Calculated properties

| crystal | symmetry | system | theory | electron affinity χ [eV] |
|---|---|---|---|---|
| Ga2AlSb3 | Cmc21 | (100) surface, 6.5 Å film | r2SCAN meta-GGA | 4.36 |